Simulation summary

Bi3Sr, film with its surfaces parallel to the (111) planes, roughly 12 Å in thickness, outermost Bi sites occupied by Tl
functional: DFT (PBEsol)
mean nearest-neighbour (NN) spacing: 3.364 Å
vertical distance between the top and bottom atoms: 8.793 Å
nearest-neighbour distance from a substitution site to the rest of the slab: 3.335 Å

In2Al5 [C2/m], (100) surface, 4.5 Å film
functional: DFT-LDA
mean nearest-neighbour (NN) spacing: 2.791 Å
slab thickness between the outermost nuclei: 2.861 Å
minimum interatomic distance: 2.710 Å